Ti3GeN2 (P63/mmc) by r²SCAN -> E_form -1.50 eV/atom
PrAsO4 (I41/a) by r²SCAN -> E_form -2.56 eV/atom